First-principles data

| crystal | system | theory | remark | distance from the attacked Ge to the leaving O [Å] | distance from the attacked Ge to the molecule's O [Å] | distance from the molecule's O to the transferred H [Å] | distance from the leaving O to the transferred H [Å] |
|---|---|---|---|---|---|---|---|
| amorphous GeO2 | reaction Ge-O + H2O → Ge-OH + H-O of one molecule with one Ge-O bond, at one 1.77 Å bond picked for a low transition state and for a low product, with the attacked Ge bonded to 4 O, and the leaving O to 2 Ge at an angle of 114° to the bond, in the product | r2SCAN+rVV10 | a learned potential made the glass | 3.34 | 1.77 | 1.69 | 0.99 |